Formula & Case & Theory & Remark & Result \\
\hline
F on O's site in amorphous InGaZnO4 (cooled at 3 K/ps) & at an O site originally bonded to Zn at 1.99 Å, In at 2.03 Å, In at 2.05 Å, Fermi level at the conduction band minimum, against ½F2 and ½O2 & HSE06 & a learned potential made the glass; not checked against measurements; one site in one model; the ion has left its site, so it's more like an interstitial near a neutral vacancy & formation energy (charge -1) 0.25 eV \\
N on O's site in amorphous In-Ga oxide (In:Ga = 3:1) & at an O site originally bonded to Ga at 1.89 Å, Ga at 1.98 Å, In at 2.15 Å, In at 2.45 Å, Fermi level at the conduction band minimum, against ½N2 and ½O2 & HSE06 & a learned potential made the glass; not checked against measurements, and a related check on crystals missed; one site in one model & formation energy (charge +1) 4.69 eV; formation energy (charge -1) 4.06 eV \\